First-principles data

C40 Si₂V in P6₂22, no. 180, -1% uniaxial strain parallel to [0001] / r2SCAN meta-GGA / length of lattice vector a 4.542 angstrom / lattice constant c 6.259 angstrom / volumetric mass density 4.773 g/cm^3 / mean NN distance 2.455 angstrom / shortest V–neighbor distance in the first coordination shell 2.473 angstrom / maximum first-shell bond length around vanadium 2.655 angstrom [expt.: unstrained Si2V (C40, P6222): density 4.71 g/cm³ (calculated from X-ray cell); unstrained Si2V (hexagonal, P6222): a = 4.572 Å]
CoFe₂Pd₉ in P4/mmm, no. 123 / DFT (PBEsol) / cell volume per atom 13.9 A^3/atom